First-principles data

formula	symmetry	system	method	remark	result
hP12-WB2	P63/mmc, #194	substitutional Y impurity at the W site, with 25% yttrium	DFT-PBEsol	-	density of states within about 0.4 eV of the Fermi energy 0.263 states/eV per atom
211 MAX phase Ta2AlC	-	-	DFT (r2SCAN)	-	density of states within about 0.4 eV of the Fermi energy 0.297 states/eV per atom
Ba2CuTeO6	I4/mmm, #139	substitutional Se impurity at the Te site, 1 of 4 replaced	hybrid DFT (HSE06)	-	theoretical largest E_g near the Fermi energy 1.827 eV; theoretical gap between the highest occupied and lowest unoccupied levels 1.827 eV; total magnetic moment per cell 4 μB; largest atomic spin magnetic moment 0.787 μB
Hf2S3Se	P-3m1	sheet, 1 layer	r2SCAN+D3(BJ)	-	electron affinity 5.14 eV
Ga2AlSb3	Cmc21	(100) surface, 13.0 Å film	HSEsol	-	electron affinity 3.72 eV
V2CoNi5	I4/mmm	-	DFT-PBEsol	-	ν_VRH 0.296; v_L (polycrystal) 6.722 km/s; speed of sound (shear waves, polycrystal) 3.617 km/s; θ_D from the mean sound velocity 544.8 K
Ir5Co4(110) slab	I4/mmm, #139	thickness t = 11.0 Å	DFT (r2SCAN)	not the ground state	vacuum work function 4.91 eV
AgInSe2(010) slab	Pna21, #33	thickness t = 17.1 Å	HSEsol	-	VBM depth below vacuum 6.13 eV